When a C atom (in a molecule with no bond to the surface; bonded to 3 H and C) of intact adsorbed Si(nPr)(OMe)3 on α-cristobalite SiO2(101) surface with 4.9 single silanol groups per nm² (adsorption density 0.61 nm⁻²) is calculated with r²SCAN ΔSCF on r²SCAN+rVV10 geometries (remark: not checked against measurements), the core-level C 1s binding-energy shift (relative to C bonded to 3 H and C in gaseous Si(nPr)(OMe)3) is 0.63 eV, the initial-state part of the C 1s shift (relative to C bonded to 3 H and C in gaseous Si(nPr)(OMe)3) is 1.03 eV and the final-state (screening) part of the C 1s shift (relative to C bonded to 3 H and C in gaseous Si(nPr)(OMe)3) is -0.40 eV.
When a C atom (bonded to 3 C and Ru; one of 2 alike) of intact adsorbed Ru(EtCp)2 on fluorinated monoclinic HfO2(001) surface with 7.6 bridging F atoms per nm² (adsorption density 0.95 nm⁻²) is calculated with r²SCAN ΔSCF on r²SCAN+rVV10 geometries (remark: not checked against measurements; one of several forms of this termination; the surface is metastable, as it has a lower form), the core-level C 1s binding-energy shift (relative to C bonded to 3 C and Ru in gaseous Ru(EtCp)2) is 0.05 eV, the initial-state part of the C 1s shift (relative to C bonded to 3 C and Ru in gaseous Ru(EtCp)2) is 0.84 eV and the final-state (screening) part of the C 1s shift (relative to C bonded to 3 C and Ru in gaseous Ru(EtCp)2) is -0.79 eV.